DFT results

Task: estimate the PBEsol result for SrAgTeCl (P4/nmm) (remark: doubtful: two programs disagree under PBEsol).
Answer: isotropic aggregate VS 1.373 km s⁻¹ and θD from elastic constants 156.8 K

Task: estimate the SevenNet-l3i5 (machine-learned potential) result for In4Br3Cl (Cm).
Answer: isotropic aggregate VS 0.871 km s⁻¹ and θD from elastic constants 89.36 K

Task: estimate the LDA result for CsH2P (Cm).
Answer: isotropic aggregate VS 1.819 km s⁻¹ and θD from elastic constants 222.3 K

Task: estimate the PBEsol result for ordered ZnS0.4Te0.6 (Imm2).
Answer: isotropic aggregate VS 2.268 km s⁻¹ and θD from elastic constants 260.9 K

Q: What does PET-OMAD-S (machine-learned potential) give for YScPt2Sb2 (P-4m2)?
A: The isotropic aggregate VS is 2.354 km s⁻¹ and the θD from elastic constants is 278.8 K.

Task: estimate the PBEsol result for Sc2InAlN4 (Cmmm).
Answer: isotropic aggregate VS 5.122 km s⁻¹ and θD from elastic constants 761.8 K

Task: estimate the PET-OMAD-S (machine-learned potential) result for MgInAlSeS3 (P1).
Answer: isotropic aggregate VS 2.254 km s⁻¹ and θD from elastic constants 258.6 K

Q: What does LDA give for InAl2SbAs2 (P3m1)?
A: The isotropic aggregate VS is 2.634 km s⁻¹ and the θD from elastic constants is 295.3 K.

Q: What does PET-OMAD-S (machine-learned potential) give for LuSc3Zn2In2 (I4mm)?
A: The isotropic aggregate VS is 2.211 km s⁻¹ and the θD from elastic constants is 269.2 K.

Task: estimate the r2SCAN result for CuCdGaTe3 (Cm).
Answer: isotropic aggregate VS 1.918 km s⁻¹ and θD from elastic constants 205.9 K

Task: estimate the PBEsol result for SnVAsO6 (P312) (remark: not the ground state).
Answer: isotropic aggregate VS 3.956 km s⁻¹ and θD from elastic constants 595.5 K

Task: estimate the PET-OMAD-S (machine-learned potential) result for ordered PbSe0.5Te0.25S0.25 (Cm).
Answer: isotropic aggregate VS 1.691 km s⁻¹ and θD from elastic constants 182.9 K

Q: What does PBEsol give for MgLuNO (Pmma)?
A: The isotropic aggregate VS is 2.807 km s⁻¹ and the θD from elastic constants is 393.1 K.

Task: estimate the HSE06 result for Ti3Ru (Immm).
Answer: isotropic aggregate VS 3.761 km s⁻¹ and θD from elastic constants 498.3 K

Q: What does PBEsol give for CuAgHgSnSe4 (I-4)?
A: The isotropic aggregate VS is 1.608 km s⁻¹ and the θD from elastic constants is 183.0 K.

Q: What does PBEsol give for CdHgZn3Se5 (Imm2)?
A: The isotropic aggregate VS is 1.892 km s⁻¹ and the θD from elastic constants is 217.2 K.